Within one-shot HSE06 on r²SCAN+rVV10 orbitals and geometries, a freestanding ZrO2 membrane with (211) faces and 5 cation layers, derived from the antipolar orthorhombic Pbca polymorph (indices referred to a 10.1 × 5.3 × 5.1 Å cell, in-plane lattice parameters optimized, as-cut areas used, clean surfaces) (remark: not checked against measurements; the k-mesh can miss a band edge) is found to have an electron affinity (from the bulk band edge, mean of both faces) of 2.63 eV.
Within one-shot HSE06 on r²SCAN+rVV10 orbitals and geometries, a free-standing (011) film of 8 cation layers cut from monoclinic (P21/c) HfO2 (with 3 × (O replaced by 2 F) on each face per 37 Å² cell) (remark: not checked against measurements; the k-mesh can miss a band edge) is found to have an electron affinity (from the bulk band edge, mean of both faces) of 4.73 eV.
Within r²SCAN+rVV10, an unsupported 6-cation-layer (100) slab cleaved from ferroelectric o-Hf0.5Zr0.5O2 (Pca21) ([001] polar axis, layer-by-layer Hf/Zr ordering, adsorbate-free (1×2) cell) (remark: not checked against measurements; the k-mesh can miss a band edge) is found to have an electron affinity (from the bulk band edge, polarization's positive face) of 3.30 eV and an electron affinity (from the bulk band edge, polarization's negative face) of 3.50 eV.
a free-standing TiO2(101) thin film (rutile, P42/mnm, 6 cation layers) (2 by 1 cell, each surface having taken up 5 H2O for every 50 Å²) was studied in one-shot HSE06 on r²SCAN+rVV10 orbitals and geometries (remark: not checked against measurements; some molecules are loosely bound and turn easily; sensitive to the arrangement of H; one-shot gaps come out too wide in this compound; the k-mesh can miss a band edge), where its electron affinity (face with the higher vacuum level) equals 2.92 eV, its electron affinity (face with the lower vacuum level) equals 2.66 eV and its calculated band gap (counting any surface states) equals 3.98 eV.
Within one-shot HSE06 on r²SCAN+rVV10 orbitals and geometries, a freestanding (11-20)-oriented film of wurtzite AlN (P63mc, 8 cation layers thick) (clean surface) (remark: not checked against measurements; the k-mesh can miss a band edge) is found to have an electron affinity (from the bulk band edge, mean of both faces) of 1.23 eV.
Within r²SCAN+rVV10, a free-standing (110) film of 8 cation layers cut from cubic (fluorite, Fm-3m) CeO2 (with 4 HF taken up on each face per 42 Å² cell) (remark: not checked against measurements; sensitive to the arrangement of H; the k-mesh can miss a band edge) is found to have an electron affinity (from the bulk band edge, mean of both faces) of 5.49 eV.